Computed values

With revPBE, we obtain for GeSi2Sr in P4/mmm, tetragonal (at p = 0.5 GPa) a volume of 21.3 Å³/atom. With PET-OMat-S+D3(BJ) (machine-learned potential), we obtain for PbZnSeTe in Pmm2 a volume of 29.3 Å³/atom. With PBE, we obtain for Al3AsP2 in P3m1, trigonal a volume of 21.8 Å³/atom. With PBE, we obtain for BN5Sc3Y in R3m, rhombohedral a volume of 10.9 Å³/atom.